DFT results

According to r2SCAN, Sc5Co2Pd4Sn2Sb3 (space group I-4m2) (remark: the magnetic order is undecided) has a maximum magnetic moment on an individual atom of 1.56 μ_B, a spontaneous magnetization of 0.00 T, a magnitude of the spin polarisation P at the Fermi energy of 0.00 % and an E(lowest non-FM order) − E(FM) of 0.0 meV per magnetic atom. According to r2SCAN, TaCr2AlC2 (space group P63/mmc) has a maximum magnetic moment on an individual atom of 1.83 μ_B, a spontaneous magnetization of 0.64 T, a magnitude of the spin polarisation P at the Fermi energy of 10 % and an E(lowest non-FM order) − E(FM) of 14 meV per magnetic atom.